Computed values

an O dangling bond (backed by one Si) with added F near the interface of SiO2 on the polar faces of 4H-SiC, 3.3 Å into the amorphous SiO2 from interface 1, the Si face, (0001), of 4H-SiC against SiO2 / r2SCAN meta-GGA (remark: one site in one model; the site was built around H, so may be tight; a lower structure may be missing; the passivant doesn't stay bonded at the defect; the defect moves or rebonds away from this site; its depth differs with its charge; not checked against measurements) / dissociation energy for release of a free F atom, defect charge q = -1 in both initial and final states 4.81 eV / E_bind relative to an isolated F atom (Fermi energy at the 4H-SiC VBM, positive for exothermic binding) 4.22 eV / energy released on binding a free F atom with the Fermi level in the middle of the 4H-SiC band gap 4.81 eV / fluorine binding energy referenced to the isolated atom in the n-type limit (Fermi energy at the CBM of 4H-SiC, positive if favorable) 4.87 eV
AlN(0001), with OH on three in four of the top Al atoms and H2O on the rest, after adsorbing 2.0 HCl per nm², 1.00 nm² cell / HSE06//r²SCAN+rVV10 (remark: a rebuilt layer, which a real surface needn't reach; the polar slab has an unscreened field; the starting surface has a lower form) / vacuum level offset between the modified and unmodified surfaces (modified minus unmodified), referenced to the bulk-like region of the slab 1.29 eV
gaseous Pt(OH)(Me-amd), name: (N,N'-dimethylacetamidinato)(hydroxo)platinum / ωB97M-V//ωB97X-D3(BJ) / N 2p character of the excess-electron orbital in the rearranged anion 55 % / Pt 5d character of the excess-electron orbital in the rearranged anion 31 % / H 1s character of the excess-electron orbital in the rearranged anion 6 % / O 2p character of the excess-electron orbital in the rearranged anion 6 % / root-mean-square (RMS) radius of the attached electron's orbital in the structurally rearranged anion 2.2 Å
amorphous Ta₂O₅ bearing 4.7 OH groups per square nanometer, surface O atom (bonded to H and Ta, and to Zr of the adsorbate; donating an H bond to O; 1.1 Å below the adsorbate-free surface's top heavy atom) beside the adsorbed product of the step O-Zr(NMe2)3* + H2O → O-Zr(NMe2)2(OH)* + HNMe2 (earlier: Zr(NMe2)4 binds at O-H and loses NMe2 as HNMe2), coverage 0.79 per nm² / r²SCAN on r²SCAN+rVV10 geometries (remark: one small patch, and a learned potential made the glass; the surface is metastable, as it has a lower form; one NMe2 had taken a further hydrogen beforehand, which the equation doesn't show; the product may have lower forms) / net Bader charge of the oxygen atom in the ground state -1.33 e / q_Bader(O) with the core hole (hole charge included) -0.84 e
hydroxyl-terminated wurtzite ZnO(0001) with bridging OH at a surface density of 5.6 nm⁻², C atom (in C9H21O3Ti; bonded to H, O and 2 C; C-O 1.41 Å, C-C 1.52 Å; one of 2 alike) of the adsorbed product of the step O-H* + Ti(OiPr)4 → O-Ti(OiPr)3* + iPrOH, coverage 0.92 per nm² / PBEsol ΔSCF on r²SCAN+rVV10 geometries (remark: not checked against measurements; the slab has an unscreened polarization field; the product may have lower forms) / core-level C 1s binding-energy shift (relative to C bonded to H, O and 2 C in gaseous Ti(OiPr)4) -2.71 eV
wurtzite gallium nitride, pair made of a vacancy on the N sublattice and O replacing N, charge +1, spin 1/2, about Cs symmetry, nucleus: Ga with 3 N at 1.94 to 1.98 Å, 2.91 Å from the atom with the most spin / PBEsol on HSE06 geometries / ⁶⁹Ga nuclear quadrupole coupling eQV_zz/h 33.0 MHz / integrated spin magnetization in the atom's Voronoi volume 0.057 electrons
intact N₂ molecule in the interstitial space of amorphous In–Ga–Zn oxide (In/Ga/Zn = 2/1/1), mean over sites beside voids / HSE06 hybrid DFT (remark: a learned potential made the glass; not checked against measurements; a lower hop is often missed; one hop doesn't show how mobile it is) / minimum energy barrier for one N₂ hop to another site at charge 0 1.81 eV
(001)-oriented SnF₄ surface, ligand transfer F* + BCl3 → Cl* + BFCl2, which hands Cl to a top Sn atom (originally bonded to 6 F; already with 1 Cl in place of as many F), 1.65 nm² cell / rev-vdW-DF2//r²SCAN+rVV10 (remark: r2SCAN+rVV10 missed its lab check on barriers) / intrinsic barrier from the adsorbed state 0.62 eV / energy of the TS referenced to the separated reactants 0.41 eV / ETS − E_products(ads) 0.25 eV
cubic magnesium oxide (No. 225), pair made of Sc replacing Mg and B replacing Mg, charge +1, spin 1/2, about Cs symmetry, nucleus: O with 1 B at 1.54 Å and 5 Mg at 2.10 to 2.38 Å, 1.54 Å from the atom with the most spin / PBEsol on HSE06 geometries / a_iso(¹⁷O) -75.4 MHz / axial component of the ¹⁷O hyperfine tensor, (A∥ − A_iso)/2 -5.29 MHz / nuclear quadrupole coupling constant of ¹⁷O -4.20 MHz / integrated spin magnetization in the atom's Voronoi volume 0.043 electrons
2D α-In₂Se₃-like GaInSSe₂ with the bottom-to-top atomic sequence Se-Ga-S-In-Se, relaxed from a polar start, fourfold metal below and sixfold above / DFT (PBEsol) (remark: not checked against measurements) / lattice constant 3.871 Å / thickness d (outermost atomic plane to outermost atomic plane) 6.28 Å / z of the middle anion minus the mean metal z 0.301 Å / out-of-plane dipole moment per unit area P_2D (positive upward) -12.45 pC/m / V(top vacuum) − V(bottom vacuum) -1.406 V
indium at the [11̄0] tilt Σ11 (113) symmetric coincidence-site-lattice grain boundary in FCC Rh, most stable site, one solute atom per 0.84 nm² / r2SCAN meta-GGA / d_min(In-Rh) at the In solute 2.74 Å / Bader charge of the In solute 0.80 e / volume of the Voronoi polyhedron around the In solute 15.4 Å^3
homogeneous gas reaction in which SiH₃I and BH₃ swap ligands to yield SiH₄ and BH₂I / ωB97X-D3(BJ) / internuclear separation of the reacting Si–I bond in the first reactant 2.42 Å / Mayer bond order of the first reactant's reacting silicon–iodine bond 1.14 / Si partial charge in the first reactant (Hirshfeld scheme) 0.28 e / R_B–H (reacting bond in reactant 2) 1.20 Å / B–H Mayer bond order in the second reactant (reacting bond) 0.98 / boron partial charge in reactant 2 (Hirshfeld scheme) 0.18 e
F-terminated Si(100)-(2×1) (one F per dimer atom), O atom (in CO2; bonded to C) of reacted CO2 (inserted into a surface Si-Si bond), coverage 0.85 per nm² / r²SCAN ΔSCF on r²SCAN+rVV10 geometries (remark: not checked against measurements; other products may be lower) / O 1s BE shift, initial-state part (reference: O bonded to C in gas-phase CO₂) -0.80 eV
transition state for diffusion of H into the Mo/Si-terminated tetragonal MoSi2(110) surface, 1.9 H atoms/nm², between its most stable site up to 2.15 Å deep and that 2.15 to 4.3 Å deep / rev-vdW-DF2 / H height above the topmost atoms of the clean surface -2.16 Å / H–Si nearest-neighbour distance 1.62 Å / H–Mo nearest-neighbour distance 1.71 Å / q_Bader(H) -0.71 e
elementary step CCCHO* + * → CHCC* + O* on Ir(100) / RPBE//rev-vdW-DF2 (remark: not checked against measurements) / ΔrE for separately adsorbed species 0.37 eV
monoclinic HfO2 (P21/c), In on Hf's site next to interstitial Cu, charge -1, spin 1/2, about C1 symmetry, nucleus: Hf with 7 O at 2.07 to 2.28 Å and 1 Cu at 2.69 Å, 2.69 Å from the atom with the most spin / r²SCAN on HSE06 geometries (remark: hardly checked against measurements for such a metal; this charge is never the stable one; the orbital term is left out, and may be large; the isotropic part lacks core polarization) / isotropic hyperfine coupling constant of ¹⁷⁷Hf -2.97 MHz / ¹⁷⁷Hf anisotropic hyperfine parameter b (A∥ = a + 2b) 3.03 MHz
aqueous conversion of [Sn(C2H4NO2)(OH)(H2O)] (distorted seesaw, singlet, ligand bound by 1 amine N and 1 carboxyl O) to [Sn(C2H4NO2)(OH)] (trigonal pyramidal, singlet, ligand bound by 1 amine N and 1 carboxyl O), balanced by liquid water; ligand, in any protonation state: glycinate / ωB97M-V/SMD//B3LYP-D4 with no outer waters (remark: not checked against measurements) / ΔG° at 25 °C -6.6 kJ mol⁻¹
gas-phase protolysis TaH2Cp2Cl + HCl → TaHCp2Cl2 + H2 / PW6B95-D3(BJ)//ωB97X-D3(BJ) (remark: the same calculation in ωB97M-V missed its lab check on activation energies) / singlet TS enthalpy relative to isolated reactants (T = 298 K) 43.4 kJ mol⁻¹
W on the Ni site at the coincidence interface between NiAl(110) and O-terminated α-quartz SiO₂(0001), substituting for Ni 1.3 Å from the interface plane, one solute atom per 1.74 nm², matched at 15:8 surface cells, rotated by 30°, SiO2 strained by 2.9% and 0.8% / r2SCAN meta-GGA (remark: not checked against measurements; an idealized interface, with no sites tried inside the SiO2; the partner has distorted) / energy change on moving the solute from a substitutional site in bulk NiAl to the segregation site -1.01 eV
cubic SrTiO₃ (Pm-3m) doped with Sb on 12.5% of the Ti sites (2.1×10²¹ cm⁻³), periodic array of neutral dopants, at the undoped r2SCAN lattice, no spin-orbit coupling / HSE06 on r²SCAN geometries (remark: this method missed its lab check; forms that distort the whole host were lower; the Fermi level is uncertain) / εF − εv 3.982 eV
trigonal Ni₂Al₃ (No. 164), vacancy-mediated migration of Co, on Ni's site, paired with a vacancy of Ni, rich limits set by the pure elements or spontaneous vacancies, ignoring other compounds / r2SCAN meta-GGA (remark: this method missed its lab check; diffusion in real samples may be far faster) / activation energy of diffusion with equilibrium vacancies, Ni-rich 4.73 eV / activation energy of diffusion with equilibrium vacancies, Al-rich 3.13 eV
clean (010)-oriented NiSi surface (Pnma convention, b shorter than a and c), surface Ni atom (bonded to H and 4 Si, and to Si of the adsorbate; 0.1 Å above the adsorbate-free surface's top heavy atom) beside intact adsorbed SiH2(NHtBu)2, coverage 0.44 per nm² / r²SCAN ΔSCF on r²SCAN+rVV10 geometries (remark: its lab check passed, but had no case like this; the thin slab distorts; the surface is metastable, as it has a lower form; its calibration, in a metal, may not carry over) / Ni 2p3/2 core-level binding energy relative to EF (calibrated against one experimental peak) 853.50 eV
HfZrO4 (Pc), Ga on Hf's site next to a vacancy of O, on the O site with 2 Hf + 1 Zr neighbours at a mean 2.11 Å, net spin 0 μB at charge +1 and 1 μB at charge 0, in a metastable form at charge +1 / HISS (remark: one charge is never the lowest (negative U); such values missed their lab check) / Franck–Condon shift dFC in charge state +1, from the geometry of charge state 0 1.67 eV / S (q = +1, from the q = 0 geometry) 51 / effective harmonic phonon energy of the q = +1 potential energy curve in the +1/0 configuration coordinate diagram 29 meV / Franck–Condon shift dFC in charge state 0, from the geometry of charge state +1 1.25 eV / S (q = 0, from the q = +1 geometry) 43 / effective harmonic phonon energy of the q = 0 potential energy curve in the +1/0 configuration coordinate diagram 25 meV
zinc-blende Si₀.₅Ge₀.₅, Ni replacing Si, an ordered alloy, charge +1, spin 1/2, about C3v symmetry, nucleus: Si with 4 Ge at 2.39 to 2.41 Å, 3.94 Å from the atom with the most spin, mean of 3 alike / PBEsol on HSE06 geometries (remark: sensitive to the k-mesh) / integrated spin magnetization in the atom's Voronoi volume 0.032 electrons
cadmium-doped wurtzite ZnS (50% of cation sites), stress-free, one quasi-random Zn24Cd24S48 cell, uniform polarization reversal through the layered hexagonal structure / HSE06 on r²SCAN+rVV10 geometries (remark: not checked against measurements) / ferroelectric switching energy barrier 265.9 meV per formula unit
molecule of O₂ occupying an interstice of a low-density amorphous InGaZnO₄ network (mass density 4.75 g/cm³), at a site beside a void where it rests at charge 0 as a triplet O2 molecule, with O bonded to Zn at 2.42 Å, and O bonded to no metal / HSE06 hybrid DFT (remark: a learned potential made the glass; not checked against measurements, and a related check on crystals missed; one site in one model) / (0/2-) CTL below the CBM 0.35 eV / (0/-) CTL below the CBM 0.43 eV / (-/2-) CTL below the CBM 0.27 eV
cubic ordered Ga₀.₇₅Al₀.₂₅P (No. 215), Nb replacing Al, an ordered alloy / DD-RSH-CAM (remark: a charge may not be stable) / most positive stable charge state 2 e / lowest value of q among the stable charge states -1 e
rhombohedral aluminium fluoride, Se replacing F / HSE06 hybrid DFT (remark: not checked against measurements) / PL FWHM (300 K, hole capture, initial charge -1) 0.81 eV
cubic diamond (carbon), pair made of a substitutional O atom and a substitutional Mg atom, charge 0, spin 1, about Cs symmetry, nucleus: C with 4 C at 1.53 to 1.55 Å, 6.13 Å from the atom with the most spin, mean of 2 alike / DD-PBE0 on HSE06 geometries (remark: the ground state is unsure) / isotropic ¹³C hyperfine coupling constant 11.7 MHz / ¹³C anisotropic hyperfine parameter b (A∥ = a + 2b) 2.33 MHz / integrated spin magnetization in the atom's Voronoi volume 0.033 electrons
Ge(OH)₃-GeH₃ germanium cluster model with its Ge-Ge bond oxidized by H₂O₂ and F⁻ in aqueous solution, 3 further explicit waters, etchant at 1 mol/L, its parts already together, multistep oxidation / ωB97M-V/C-PCM//B3LYP-D4 (remark: this method missed its lab check; probably too high, as this functional overestimates saddles with a long O-O bond) / ΔG(TS2) vs. separated reactants (Ge–O forming, Ge–Ge and O–O breaking, 2 H transfers, 25 °C) 105.2 kJ mol⁻¹
reaction Al(CH3CH(CH2)CH3)2(CH3)* → Al(CH3CH(CH2)CH3)2* + CH3* on Al-terminated D023-ZrAl3(110) / rev-vdW-DF2 (remark: this method puts whole depositions too far uphill) / ΔrE for separately adsorbed species -0.10 eV
rutile titanium dioxide (No. 136), Ir replacing Ti, net spin 3 μB at charge +2 and 2 μB at charge +1 / r2SCAN meta-GGA (remark: depends on the cell's size; the host also self-traps holes; such barriers missed their lab check, and real ones can be far lower) / Eb,p (classical, CC diagram, q = +1 before capture) 0.01 eV / ΔEb for h⁺ capture (Marcus), initial charge state +1 0.01 eV